single Ru vacancy at the mixed Ru/Si-terminated RuSi(211) surface (CsCl type), bulk-terminated surface by DFT-r2SCAN (remark: not checked against measurements; a lower path may exist; may include the magnetism of the slab's underside; uses lower magnetic states in which it wasn't relaxed; this ideal face wouldn't be stable in equilibrium; an unusually large prefactor, for which the harmonic approximation is untested) -> Vineyard attempt frequency (across [01-1]) 2700 THz